DFT results

According to HSE06, of the electrons alone, at long wavelengths, Ruddlesden–Popper Ti2Nd2O5S2 has a refractive index of 2.375 and a birefringence of 0.005.

According to HSE06 hybrid DFT, PdRb3F5 (P4/mbm, no. 127) has a calculated least direct gap of 4.73 eV.

At the r2SCAN meta-GGA level, Na3YB2O6 (P2_1/c, no. 14) shows a volume of 11.9 Å³/atom.

At the HSE06 hybrid DFT level, In2MgSe4 (P-1, no. 2) shows a calculated least direct gap of 2.02 eV.

According to optB88-vdW, SnI2 (Pnma, no. 62) has a density of 5.09 g/cm³. Measurements on SnI2 (monoclinic, C2/m) find a density of 5285 kg/m³ (298 K).

At the r2SCAN meta-GGA level, PbNbS2 (P-6m2) shows a resistivity at 300 K of a square wire 8 nm wide in r2SCAN of 27.3 μΩ cm.

At the r²SCAN, initial state alone level, mitrofanovite Pt3Te4 (element: Te) shows a mean initial-state estimate of the Te 3d5/2 binding energy of 572.74 eV and a range of the initial-state estimates of Te 3d5/2 over the sites of 0.01 eV.

At the DD-r²SCANH with spin-orbit coupling level, KNa(IO3)2 (Pc) shows a calculated band gap of 5.34 eV.

At the r²SCAN with the coupling to phonons level, ErRu3C (Pm-3m) shows a Sommerfeld coefficient γ in r2SCAN of 5.98 mJ/(mol K²).

According to HSE06 hybrid DFT, LiHF2 (I-4m2, no. 119) has a volume of 10.7 Å³/atom.

According to r2SCAN meta-GGA, delafossite ScCuO2 (R-3m, no. 166) has an electron effective mass of 0.76 m_e.

According to r2SCAN meta-GGA, Hf3Ba5Sb2O15 (R3m, no. 160) has a volume of 14.9 Å³/atom.